First-principles data

monoclinic CN3NbTa3 in Cm, at 12 GPa | r²SCAN | lattice constant a: 13.07 Å | lattice constant b: 3.138 Å | lattice constant c: 5.416 Å | density: 11.31 g/cm³ | mean distance to the nearest neighbour: 1.984 Å | shortest distance from N to its first shell of neighbours: 1.966 Å
tetragonal AlO6Pb2Ta in P4/mmm, -1% (001) biaxial strain | GGA-PBEsol | theoretical band gap: 1.62 eV
B1 ClRb | SCAN | theoretical smallest direct gap: 5.526 eV; vs measured: band gap 8.2 eV (rocksalt, 80 K, direct, Γ15(3/2)-Γ1 interband threshold, optical absorption)
hexagonal Al5Cr in P6322, -1.5% (0001) biaxial strain | GGA-PBE | density of states within about 0.4 eV of the Fermi level: 0.305 states/eV per atom | energy relative to the unstrained cell: 5.538 meV/atom | mean in-plane stress, positive in tension: -4.079 GPa
C15 Al2Sc, +4.5% (001) biaxial strain | GGA-PBEsol (remark: without LO-TO splitting) | top optical phonon: 425 cm-1
orthorhombic Ga2MnTi in Cmmm, +2.25% (001) biaxial strain | SevenNet-l3i5 (machine-learned potential) | energy relative to the unstrained cell: 4.393 meV/atom | mean in-plane stress, positive in tension: 1.957 GPa
2H-CSi | MEAM (force field) | shear modulus (Hill average): 145.4 GPa | Young's modulus (Hill average): 360.2 GPa | energy relative to the R-3m structure: -7.28 meV/atom | Poisson's ratio (Hill average): 0.238 | Vickers hardness (empirical estimate): 21.96 GPa | longitudinal speed of sound in a polycrystal: 11.47 km/s; vs measured: CSi (4H, P63mc): Poisson's ratio 0.14; CSi (6H, P63mc): Young's modulus 450 GPa (approximate value), Knoop hardness 2480 kgf/mm²; CSi (alpha, P63mc): shear modulus 178 GPa (ceramic, 298 K, sintered, >98 wt% CSi, bulk density 3.14-3.18 g/cm3); CSi (phase not stated): longitudinal speed of sound 11.94 km/s (typical polycrystalline ceramic, density 3.16 g/cm3)
rhombohedral ordered Ge0.5Si0.5N in R3m, -2% (0001) biaxial strain | DFT-LDA | energy relative to the unstrained cell: 15.18 meV/atom | mean in-plane stress, positive in tension: -9.838 GPa